1. gaseous SnMe(SiH3), name: methyl(silyl)tin: CCSD(T)//ωB97X-D3(BJ) (remark: not checked against measurements) first vertical ionization energy 8.07 eV, adiabatic ionisation potential (AIP) for forming the rearranged cation 7.15 eV, EA_v 1.26 eV, adiabatic electron affinity 1.38 eV, vertical detachment energy (VDE) of the anion 1.44 eV
2. amorphous In-Ga-Zn oxide (In:Ga:Zn = 1:3:6), Zn atom (bonded to 4 O; 3.50 Å from the defect) at an O vacancy (charge 0; the missing O was bonded to 1 In, 1 Ga and 1 Zn; nearest metals Ga at 1.7 Å, In at 1.8 Å, Zn at 2.5 Å, Zn at 3.3 Å and Zn at 3.5 Å): r²SCAN (remark: not checked against measurements; a learned potential made the glass; with the core hole its sign may differ) initial-state Zn 1s core-level binding energy shift relative to the Zn average in the defect-free film -0.02 eV, Zn 1s BE shift (initial state only, same atom, defective minus pristine) 0.06 eV
3. α-cristobalite SiO2(101) surface with 4.9 single silanols/nm², etch step (*O)SnF3 + HF(g) + H2O(g) → *OH + H2O(g) + SnF4(g) (HF breaking the last Sn-O back bond, with H2O as the proton's relay; once the site has reacted with 2 HF; Sn in place of the reacting Si atom; the site also has a dative bond to *OH), computational cell spanning 1.63 nm² in the surface plane: r2SCAN+rVV10 (remark: not checked against measurements; a better way to the gas may need less; other bonds change too) E_des (both gaseous products together) 2.47 eV
4. amorphous In-Ga-Zn oxide (In:Ga:Zn = 3:1:2), metal atom (of those within 4 Å) whose 1s level changes most at an O vacancy (charge +2): r²SCAN (remark: such values missed their lab check; a learned potential made the glass; some sites include a lasting rearrangement of the glass) average magnitude of C_Q(⁶⁷Zn) over 9 such Zn sites 39.2 MHz, smallest absolute ⁶⁷Zn NQCC (C_Q) of 9 sites with Zn in that position 18.8 MHz, upper end of the range of ⁶⁷Zn C_Q magnitudes across 9 sites occupied by zinc 54.3 MHz, 1σ variation over 9 Zn sites in the unsigned ⁶⁷Zn NMR quadrupolar coupling C_Q 13.1 MHz, size of the quadrupole coupling C_Q of ⁶⁷Zn (mean over the 5 sites where it's bonded to 3 O) 48.6 MHz, size of the quadrupole coupling C_Q of ⁶⁷Zn (mean over the 4 sites where it's bonded to 4 O) 27.5 MHz
5. thermal ALD of RuSi on Ru/Si-terminated CsCl-type RuSi(110) from Ru(C6H6)(chd), then SiH3N(CH3)2, doses: 10 Pa for 2 s then 100 Pa for 10 s, with 5 s purges, chd: 1,3-cyclohexadiene: a mean-field microkinetic model on r2SCAN+rVV10//rev-vdW-DF2 (worse than guessing on published processes) (remark: this model missed its lab check; growth from the precursor alone may be false; the model has no sink for the precursor's carbon, so any that stays limits growth; no growth of RuSi, with solid C favoured; that may be false, as this functional puts deposition too far uphill; not yet steady) net Ru gain per ALD cycle at a substrate temperature of 100 °C 0.00 atoms/nm², net Si gain per ALD cycle at a substrate temperature of 100 °C 0.013 atoms/nm², net Ru gain per ALD cycle at a substrate temperature of 400 °C 0.012 atoms/nm², net Si gain per ALD cycle at a substrate temperature of 400 °C 0.018 atoms/nm²
6. α-alumina (R-3c), Y substituting for Al (Y_Al), charge +1, spin 1/2, about C1 symmetry, nucleus: O with 3 Al at 1.88 to 1.99 Å, with the most spin: PBEsol on HSE06 geometries ¹⁷O isotropic hyperfine coupling constant -21.3 MHz, ¹⁷O anisotropic HFCC A_aniso (A∥ = A_iso + 2A_aniso) -71.8 MHz, ¹⁷O C_Q -6.77 MHz, spin density integrated over the atom's Voronoi cell 0.453 electrons
7. gas-phase dissociative ionization e⁻ + Mo(NtBu)2H → Mo(NtBu)H⁺ + NtBu + 2 e⁻: PBE0-D3(BJ)//ωB97X-D3(BJ) (remark: not checked against measurements; the double hybrid and the other functionals disagree) minimum energy thermochemically required for the reaction at 0 K 11.11 eV
8. amorphous InGaZnO4 of low density (5.24 g/cm³), O atom (neighbours Zn at 1.97 Å (which has 4 O), Zn at 1.98 Å (4 O), In at 2.16 Å (6 O), In at 2.18 Å (5 O); 3.59 Å from the defect) at an O vacancy (charge +1; the missing O was bonded to 2 In and 1 Zn; nearest metals In at 2.0 Å, In at 2.0 Å, Zn at 2.2 Å, Zn at 3.1 Å and Ga at 3.1 Å): HSE06 on r2SCAN geometries (remark: a learned potential made the glass; this form is never the stable one in HSE06) s-like net spin within the atom's PAW radius 0.006 electrons, l = 1 projected spin population in the atom's PAW augmentation sphere 0.039 electrons
9. (100) slab in vacuum with 8 cation layers cleaved from bulk rock-salt MgO (space group Fm-3m), 2×2 cell, with 1 × (O replaced by 2 F) on each face per 35 Å² cell: PBEsol on r2SCAN+rVV10 geometries (remark: not checked against measurements) surface formation energy (mean of both faces, relative to the crystal and free HF and H2O at 0 K) 0.48 J/m^2, energy relative to the bulk rock salt (Fm-3m) phase and free HF and H2O at 0 K 66.3 meV per cation, oxygen-to-fluorine substitution energy of the bare film per O replaced by 2 F (reactant HF, byproduct H2O, negative if favorable) -1.129 eV, absolute vacuum-level difference between the two surfaces 0.00 eV
10. diamond cubic silicon, H at a substitutional site (H_Si): HSE06 (remark: this method missed its lab check on levels) zero-phonon line for hole capture in charge state -1 0.81 eV
11. the gas-phase reaction AlMe2(NMe2) → AlHMe2 + MeN=CH2: PBE0-D3(BJ) (remark: not checked against measurements; the saddle lies below the separated products) Δ‡H at 298 K (one step) 158.0 kJ/mol, ΔS‡ (298 K, 1 bar), one step -3 J/(mol K)
12. titanium disilicide (TiSi2) (Fddd), C54 structure, axes b < a < c, in biaxial tension in (010), equal strains in the plane, free along its normal: r²SCAN average in-plane true stress at 0.8% biaxial strain 2.96 GPa, average in-plane true stress at 2% biaxial strain 6.95 GPa, average in-plane true stress at 4% biaxial strain 12.4 GPa, average in-plane true stress at 6% biaxial strain 16.5 GPa, average in-plane true stress at 8% biaxial strain 19.0 GPa
13. an interstitial O2 molecule in amorphous In-Zn oxide (In:Zn = 1:2), at a site beside a void where it rests at charge 0 as a triplet O2 molecule, with O bonded to no metal, and O bonded to Zn at 2.34 Å, Zn at 2.44 Å, Fermi level at the conduction band minimum, against O2 gas: HISS (remark: a learned potential made the glass; not checked against measurements, and a related check on crystals missed; without dispersion; one site in one model) charged-state formation energy (q = -1) 0.14 eV, charged-state formation energy (q = -2) -0.47 eV
14. 8-formula-unit SrTiO3 perovskite supercell with 4 Ca substituted for Sr, (110)-oriented film epitaxially constrained to the SrRuO3 lattice, one special quasirandom structure, space group P1: r2SCAN+rVV10 (remark: not checked against measurements; functionals give different space groups; for one orientation of the dopants) maximum O displacement from the ideal position 0.39 Å
15. adsorbate-free Ru(0001), surface Ru atom (bonded to 9 Ru, and to Cl of the adsorbate; level with the adsorbate-free surface's top heavy atom; one of 9 alike) beside reacted PCl3 (split into P (on Ru) and 3 × Cl (on Ru)), θ = 0.99 nm⁻²: PBEsol ΔSCF on r2SCAN+rVV10 geometries (remark: its lab check passed, but had no case like this; other products may be lower) BE(Ru 3d5/2) relative to the Fermi edge with single-line experimental calibration 279.81 eV, E_B(Ru 3d5/2) − E_B(substrate Ru 3d5/2) -0.18 eV
16. the gas-phase dissociative ionization e⁻ + V(OiPr) → V⁺ + OiPr + 2 e⁻: CCSD(T)//ωB97X-D3(BJ) (remark: not checked against measurements) minimum energy thermochemically required for the reaction at 0 K 10.85 eV
17. m-hafnium oxide, Al substituting for Hf neighboring N substituting for O (Al_Hf–N_O), charge +1, spin 1/2, on the O site with 3 Hf at a mean 2.08 Å, about C1 symmetry, nucleus: Hf with 6 O at 2.06 to 2.24 Å and 1 N at 2.14 Å, 2.14 Å from the atom with the most spin: DD-PBE0 on HSE06 geometries (remark: this charge is never the stable one) spin density integrated over the atom's Voronoi cell -0.009 electrons
18. a free-standing (010) film of 7 cation layers cut from β (C2/m) Ga2O3, indexed on a 12.2 × 3.0 × 5.8 Å cell, bare: r2SCAN+rVV10 (remark: not checked against measurements; it may have no barrier to the lower form; only metastable; the k-mesh can miss a band edge) electron affinity (EA) from the bulk conduction band minimum, higher-vacuum-level face 4.77 eV, E_ea relative to the bulk conduction-band edge (face with the lower vacuum energy) 4.58 eV
19. SnTa3S6 (P63/mcm), r2SCAN-optimized geometry: HSE06 v_F (Fermi-surface average) 5.01 ×10⁵ m/s
20. clean Mo(110) surface versus an a-TiO2 surface with 4.1 OH groups per nm², initial uptake of MoCl5 after the inhibitor 3-hexyne (100 Pa; a layer with a one-molecule gap in each cell wherever it stays), precursor partial pressure 10 Pa: transition-state theory on r2SCAN+rVV10 (no better than guessing on published processes) (remark: this method missed its lab check on sticking probabilities; first steps on ideal surfaces, not a film's selectivity; one patch of a glass that a learned potential made; this approach missed its lab check on selectivity; uptake on Mo(110) may be too high; uptake on TiO2 is rough) lg of the substrate-to-substrate uptake rate ratio, Mo(110) divided by TiO2, T = 250 °C 0.0, lg of the substrate-to-substrate uptake rate ratio, Mo(110) divided by TiO2, T = 400 °C 0.1, lg of the substrate-to-substrate uptake rate ratio, Mo(110) divided by TiO2, T = 550 °C 0.4
21. zincblende gallium phosphide (F-43m), Mo substituting for Ga (Mo_Ga), q = -1: r²SCAN on-site IFC of Mo (isotropic) 20.1 eV/Å²
22. the gas-phase ion-pair formation e⁻ + TiEtCl3 → TiEtCl2⁺ + Cl⁻ + e⁻: B2GP-PLYP-D3(BJ)//ωB97X-D3(BJ) (remark: not checked against measurements) minimum energy thermochemically required for the reaction at 0 K 8.33 eV
23. CH3NH adsorbed on N/Ti-terminated TiN(100): rev-vdW-DF2 Bader net charge Q_ads -0.51 e, work function shift on adsorption at 1 adsorbate per 1.07 nm² 0.02 eV, highest adsorbate normal-mode frequency (harmonic approximation) 3408 1/cm
24. tetragonal (P42/nmc) HfO2 co-doped with Y on 6.25% and Ti on 3.12% of the cation sites, with compensating vacancies on 1.56% of the O sites, fully relaxed Hf29Y2TiO63 supercell, one special quasi-random structure: LDA (remark: not checked against measurements) ⟨ε_∞⟩ 5.19
25. reaction Mo(acac)* + H* → Mo* + Hacac* on Mo(110), Hacac: acetylacetone (enol), acac: acetylacetonate: r2SCAN+rVV10//rev-vdW-DF2 (remark: this method puts whole depositions too far uphill) reaction energy relative to isolated adsorbed species, without coadsorbate interactions 1.11 eV
26. the gas-phase ion-pair formation e⁻ + GeH3(NMe2) → GeH2(NMe2)⁺ + H⁻ + e⁻: r2SCAN-D4//ωB97X-D3(BJ) (remark: not checked against measurements) minimum energy thermochemically required for the reaction at 0 K 9.06 eV
27. adsorbate-free W(110), surface W atom (bonded to 10 W, and to 2 O of the adsorbate; 0.1 Å above the adsorbate-free surface's top heavy atom) beside reacted RuO4 (split into Ru (on W) and 4 × O (on W)), θ = 0.88 nm⁻²: PBEsol ΔSCF on r2SCAN+rVV10 geometries (remark: its lab check passed, but had no case like this; other products may be lower) BE(W 4f7/2) relative to the Fermi edge with single-line experimental calibration 31.60 eV, E_B(W 4f7/2) − E_B(substrate W 4f7/2) 0.21 eV
28. La substituting for Hf at the 180° domain wall on (010) in ferroelectric orthorhombic (Pca2_1) HfO2, with the tetragonal pattern kept and the polar layers in register, at -1% biaxial strain across the polar axis, charge -1, defect at (0, 0, 0) of the non-polar parent's cell, one defect per 53 Å² of wall, wall moving with oxygen staying in its cation tetrahedron: r2SCAN+rVV10 (remark: not checked against measurements; the wall slides freely from some places; uncorrected for its images' field, which can attract the wall) ΔE‡ of the domain-wall step through the defect, easier direction 0.035 eV, energy barrier for the domain wall to step through the defect in the harder direction 0.607 eV, overall barrier to wall passage through the defect, lower-barrier direction 0.509 eV, overall energy barrier for the domain wall to pass the defect, harder direction 0.797 eV
29. gas-phase dissociation SnH2(NHMe2) → SnH2 + HNMe2: ωB97M-V//ωB97X-D3(BJ) (remark: not checked against measurements) energy required to break the bond at T = 0 K 1.03 eV
30. gaseous BH2(OtBu), name: (tert-butoxy)borane: ωB97M-V//ωB97X-D3(BJ) (remark: not checked against measurements) first vertical ionization energy 10.48 eV, AIE 9.73 eV
31. Co substituting for Al at the Σ5 (310)[001] symmetric tilt grain boundary in NiAl with the CsCl structure, solute replacing Al at 1.9 Å from the GB plane, coverage of 1 atom per 0.78 nm²: r²SCAN (remark: not checked against measurements) ΔE_seg from a substitutional site in bulk NiAl (negative = attractive) 0.03 eV
32. gas-phase reaction MoCpMe(CO)3 + H2 → MoHMe(CO)3 + CpH: ωB97M(2)//PBE0-D3(BJ) (remark: not checked against measurements; the saddle lies below the separated products; oxidative addition wasn't searched) enthalpy of activation at 298 K (one step, relative to separated reactants) 260.1 kJ/mol